{"compound": "polar orthorhombic (Pca21) ZrO2 with La on 12.5% of the cation sites and W on 6.25% of the cation sites", "system": "fully relaxed, single Zr26La4W2O64 SQS", "method": "r²SCAN+rVV10", "mean Z* of La [e]": 4.37, "mean Z* of Zr [e]": 5.40, "mean Z* of W [e]": 6.50, "mean Z* of O [e]": -2.67}